DFT results

scalar-relativistic PBE0 predicts that the isolated neutral Al–V diatomic system (lowest-energy state found, classical scattering from the repulsive branch, as a function of c.m. collision energy) (remark: not checked against measurements) has a momentum-transfer cross section (at 100 eV) of 3.09 Å², a momentum-transfer cross section (at 300 eV) of 1.74 Å², a momentum-transfer cross section (at 1000 eV) of 0.772 Å² and a momentum-transfer cross section (at 3000 eV) of 0.347 Å².